Computed values

Crystal & System & Functional & Quadrupole coupling eQVzz/h of ⁶⁹Ga [MHz] & Net spin on the atom (in its Voronoi cell) [electrons] \\
\hline
wurtzite GaN & pair made of Ga-site B and Ga-site Zn, charge 0, spin 1/2, about C1 symmetry, nucleus: Ga with 4 N at 1.89 to 1.95 Å, 1.94 Å from the atom with the most spin & PBEsol on HSE06 geometries & -17.4 & -0.001 \\